r²SCAN run on low-density amorphous InGaZnO4 (5.53 g/cm³), O atom (neighbours Ga at 1.89 Å (which has 5 O), Zn at 1.94 Å (4 O), Zn at 1.95 Å (4 O); 2.92 Å from the defect) at interstitial H (charge -1; as H on metal; nearest metals Zn at 1.6 Å, Zn at 1.7 Å, In at 2.3 Å, Ga at 3.3 Å and Zn at 3.5 Å) (remark: such values missed their lab check; a learned potential made the glass; usually not the lowest form at this charge; the sign means little, as η is near 1) finished: ¹⁷O NMR quadrupolar coupling parameter C_Q = -4.88 MHz, η (EFG) = 0.92